Simulation summary

When a neutral N interstitial in Sc2Ti2Sn2O (space group I4/mmm) (35-atom cell) is calculated with DFT-r2SCAN, the maximum change in position of a host atom is 2.929 angstrom. We ran r²SCAN+D3(BJ)-ATM+SOC on the point defect I_Se in GaIn₂Te₂Se (space group C2, #5) (1 out of 5) and found that its mean density of states in a window of roughly ±0.4 eV centred on EF is 0.358 states/eV per atom. We ran DFT-r2SCAN on Ba3Zr2PbO9 (space group P-3m1) and found that its effective mass of electrons is 0.65 m₀. When the (1 0 0) facet of Zn₃Ru (space group I4/mmm, #139) (t_film = 7.4 Å) is calculated with DFT-HSE06, the calculated VBM–CBM gap is 0.00 eV. We ran HSEsol on the (0 1 0) facet of LiSeAsS (space group Cm, #8) (t_film = 5.3 Å) and found that its electron affinity (EA) is 3.94 eV. When the point defect Li_Mg (site 1 of 3) in ZnMg₃O₄ (space group Cm, #8) (1 out of 12) is calculated with MS0 (remark: doubtful: it includes the strain energy of another functional's geometry), the ΔE_sub is 3.68 eV. When Ag₅Cu₃Ti (space group Imm2, #44) is calculated with r²SCAN-L, the mean density of states in a window of roughly ±0.4 eV centred on EF is 0.613 states/eV per atom, the spin polarization P close to the Fermi level is 29.43 % and the maximum spin magnetic moment on a single atom is 1.037 Bohr magnetons. We ran HLE17 on a 2D sheet of Hf₂S₃Te (space group Pm, #6) (2-layer stack) (remark: doubtful) and found that its VBM depth below vacuum is 6.26 eV. When the (112̄0) facet of AlCaAsO (space group P6₃mc, #186) (t_film = 3.9 Å) is calculated with DFT-HSE06, the surface energy σ is 0.73 J m-2. We ran rVV10 on TeAsI (space group P21/m) and found that its incompressibility is 24 GPa. We ran optPBE-vdW on the point defect O_C (site 1 of 2) in TiNb₂C₃ (space group C2/m, #12) (1 out of 18) (remark: doubtful: it includes the strain energy of another functional's geometry) and found that its ΔE_sub is -3.47 eV. We ran DFT-r2SCAN on the (0 1 0) facet of Rh₂Ta (space group Cmmm, #65) (t_film = 11.9 Å) and found that its mean density of states in a window of roughly ±0.2 eV centred on EF is 0.539 states/eV per atom. When the point defect Br_O (site 3 of 4) in Ta₂Zn₃O₈ (space group C2/c, #15) (1 out of 16) is calculated with DFT-r2SCAN, the lattice parameter a is 8.945 angstrom, the cell parameter along the b axis is 8.480 angstrom, the lattice parameter c is 9.856 angstrom, the average distance from the dopant site to its 3 nearest neighbors is 2.585 angstrom and the relative change in mean atomic volume is 6.466 %. We ran DFT-r2SCAN on the (1 0 0) facet of Ga₂Rh₂Sr (space group I4/mmm, #139) (t_film = 4.3 Å) and found that its E_vac − EF is 3.76 eV. When the (1 0 0) facet of Sn₂InPdBa (space group I4mm, #107) (t_film = 4.8 Å) is calculated with DFT (LDA) (remark: doubtful: it includes the strain energy of another functional's geometry), the surface energy σ is 0.88 J m-2. We ran DFT (LDA) on a (10-10) film of Zr6PdSe2 (about 13 Å thick (on the ordered crystal's own axes)) and found that its E_vac − EF is 3.12 eV. When a thin (001)-oriented layer of Ni₂Ir₅Fe₂ (about 11 Å thick, orientation given in the ordered crystal's axes, with ruthenium in place of the outermost iron) is calculated with DFT-HSE06, the calculated VBM–CBM gap is 0.00 eV. We ran MACE-MPA-0 (machine-learned potential) on Ni₂Fe₄Pd (space group P1̄, #2) and found that its polycrystalline shear modulus in the Voigt-Reuss-Hill approximation is 52.09 GPa, its aggregate Young's modulus Y (VRH) is 140.3 GPa, its highest Γ-point phonon frequency of the simulation cell is 219.7 cm-1, its Voigt-Reuss-Hill Poisson ratio ν_VRH is 0.347, its longitudinal sound velocity vl (polycrystalline) is 5.074 km/s and its transverse acoustic velocity vT in polycrystalline form is 2.456 km/s. We ran DFT-HSE06 on the point defect V_F⁰ (next to 1 Ca, 8 F, 2 La and 1 Na) in LaCaNaF₆ (space group P3, #143) (27-atom supercell, referenced to the pure elements) and found that its formation energy is 6.68 eV. We ran PET-OMat-S (machine-learned potential) on LuAlO3 (space group Pnma) and found that its V/N is 10.1 Å3/atom. When Ni substituting for Si in Mn2CoSi (space group Pmmm) (1 in 8) is calculated with DFT-r2SCAN (remark: doubtful), the mean density of states in a window of roughly ±0.4 eV centred on EF is 0.516 states/eV per atom, the spin polarization P close to the Fermi level is 54.21 %, the total spin magnetic moment of the cell is 19.52 Bohr magnetons and the maximum spin magnetic moment on a single atom is 3.419 Bohr magnetons. When the (112̄0) facet of HfYP₂ (space group R3̄m, #166) (t_film = 5.7 Å) is calculated with HISS+SOC, the E_vac − EF is 3.79 eV. We ran HISS on a sheet of Au2BrI (space group P42cm) (2 layers) and found that its calculated min. direct gap is 2.694 eV and its harmonic mean of the directional hole effective masses is 0.375 m₀. We ran BEEF-vdW on the point defect Co_Ni in Cu₂NiPt (space group I4/mmm, #139) (1 out of 8) (remark: doubtful: it includes the strain energy of another functional's geometry) and found that its ΔE_sub is 0.27 eV. We ran MACE-MPA-0 (machine-learned potential) on PdPtLa₂AsP (space group Cm, #8) and found that its transverse acoustic velocity vT in polycrystalline form is 2.041 km/s and its Debye temperature from elastic wave velocities is 243.1 K. When platinum tribromide (space group C2/c, #15) is calculated with DFT-r2SCAN, the ΔEf is -0.48 eV atom⁻¹. Experiment gives PtBr3 (R-3) a formation enthalpy of -120.9 kJ/mol (298 K). When SnGe₆ (space group R3̄m, #166) is calculated with HISS, the mean density of states in a window of roughly ±0.4 eV centred on EF is 0.019 states/eV per atom. When a thin (110)-oriented layer of RhMnTe (about 11 Å thick, orientation given in the ordered crystal's axes, with cadmium in place of the outermost manganese) is calculated with DFT-HSE06, the calculated VBM–CBM gap is 0.00 eV. When the point defect Nb_Au (next to 10 Au and 2 Sn) in zeta′-SnAu₅ (1 out of 20) is calculated with BEEF-vdW, the mean density of states in a window of roughly ±0.4 eV centred on EF is 0.382 states/eV per atom. We ran DFT-HSE06 on a sheet of CdI2 and found that its calculated maximum gap around the Fermi energy is 3.481 eV and its calculated energy separation between the highest filled and lowest empty states is 3.481 eV. We ran DFT-HSE06 on MnTl₂GeCl₆ (space group R3̄, #148) (remark: not the ground state) and found that its calculated maximum gap around the Fermi energy is 3.065 eV, its calculated energy separation between the highest filled and lowest empty states is 3.065 eV and its maximum spin magnetic moment on a single atom is 4.584 Bohr magnetons. When a neutral Ag-on-Sc antisite (8-fold site) in Sc4Ag2CuAl (space group R-3m) (32-atom cell, from the pure elements) is calculated with r²SCAN-L (remark: doubtful: it includes the strain energy of another functional's geometry), the formation energy is 0.85 eV.